First-principles data

DFT-PBEsol gives BaN3Ti2 in Immm a lowest zone-centre optic mode frequency (negative when imaginary) of 135.3 cm⁻¹, an electron-phonon coupling parameter of 0.469 and a mean free path of electrons at room temperature of 5.094 nm. MACE-MPA-0 (machine-learned potential) gives Cu2NiTi in P4/nmm a lowest zone-centre optic mode frequency (negative when imaginary) of 80.85 cm⁻¹. DFT-PBEsol gives AgBaZn2 in Fm-3m a lowest zone-centre optic mode frequency (negative when imaginary) of 57.13 cm⁻¹. DFT-r2SCAN predicts that Ag2Se2Sr in P-3m1 has a lowest zone-centre optic mode frequency (negative when imaginary) of 50.31 cm⁻¹. SevenNet-l3i5 (machine-learned potential) gives beta-elemental tin (uniaxially strained by +0.5% along [100]) a lowest zone-centre optic mode frequency (negative when imaginary) of 43.62 cm⁻¹. MACE-MPA-0 (machine-learned potential) predicts that GaLiSe4Zn2 in I-42m has a lowest zone-centre optic mode frequency (negative when imaginary) of 69.55 cm⁻¹. DFT-r2SCAN gives SrTiF6 in R-3m a lowest zone-centre optic mode frequency (negative when imaginary) of -48.04 cm⁻¹, an ε_∞ (isotropic average) of 2.518, a polarization-averaged long-wavelength refractive index of 1.587 and a linear birefringence (e-ray index minus o-ray index) of 0.041. DFT-HSE06 gives Pt5Rh in Cmmm ((010) in-plane biaxial strain of -3%) a lowest zone-centre optic mode frequency (negative when imaginary) of 88.82 cm⁻¹. DFT-HSE06 predicts that AuCuSi2Sr in I-4m2 has a lowest zone-centre optic mode frequency (negative when imaginary) of 73.79 cm⁻¹. MACE-MPA-0 (machine-learned potential) predicts that O12Pb2Y5 in C2/m (with the lattice vectors of Y5Ge2O12) has a lowest zone-centre optic mode frequency (negative when imaginary) of 46.45 cm⁻¹. HISS predicts that LaSeO3Cl in P21/m has a lowest zone-centre optic mode frequency (negative when imaginary) of 38.63 cm⁻¹. DFT-r2SCAN predicts that GeKO5Ta in C2/c has a lowest zone-centre optic mode frequency (negative when imaginary) of 78.07 cm⁻¹, an ε_∞ (isotropic average) of 3.759 and a polarization-averaged long-wavelength refractive index of 1.939.